Simulation summary

MgAl2Se3S [Cm] was studied in HSE (remark: doubtful: it includes the strain energy of another functional's geometry), where its energy of mixing from MgAl2Se4 and MgAl2S4 in the P-42m structure equals 4.266 meV/atom.
monoclinic Al₂MgS₃Se [Cm] was studied in HSE (remark: doubtful: it includes the strain energy of another functional's geometry), where its energy of mixing from MgAl2Se4 and MgAl2S4 in the P-42m structure equals 3.939 meV/atom.